Computed values

HSE gives Si replacing Ga (5-fold site) in K-Ga compound KGa$_{3}$ in F222, no. 22 (substituted fraction x = 1/18) (remark: doubtful: it includes the strain energy of another functional's geometry) a ΔE$_{sub}$ of 0.8 eV. vdW-DF-cx predicts that Au replacing Pt in platinum palladium germanide (PtPdGe$_{4}$) in R$\bar{3}$m, no. 166 (substituted fraction x = 1/4) (remark: doubtful: it includes the strain energy of another functional's geometry) has a ΔE$_{sub}$ of 1.2 eV. HSE predicts that Co replacing Rh in Sr-Rh-Au-Ga compound SrRhAuGa$_{2}$ in Cmme, no. 67 (substituted fraction x = 1/6) has a ΔE$_{sub}$ of 2.3 eV. GGA-PBEsol predicts that Pb replacing Nb in A15 Nb$_{3}$Pt (substituted fraction x = 1/24) has a ΔE$_{sub}$ of 1.3 eV.